Computed values

Compound	Space group	Theory	Result
Au1 C2 Nb4	Cmcm	r²SCAN	volume 14.5 A^3/atom
In1 Pt5 Si1	P4/mmm	r²SCAN	elastic shear modulus 74.9 GPa; Young's modulus E 202 GPa; Poisson ratio (ν) 0.35; D$_{calc}$ 16.7 g/cm^3; bulk modulus of elasticity 221 GPa; elastic anisotropy index Aᵁ 0.56
ordered Mg$_{0.5}$Zn$_{2.5}$Rh$_{2}$	C2/m	r²SCAN	nearest-neighbour Rh–Zn distance 2.53 Å; nearest-neighbour Mg–Zn distance 2.61 Å
Cd1 Cs1 Dy1 Te3	Cmcm	r²SCAN+rVV10	occupied Te 5s band centre relative to the VBM -10.50 eV; per-atom electron population of the occupied Te(5p) states 4.9; occupied Te 5p band centre relative to the VBM -1.83 eV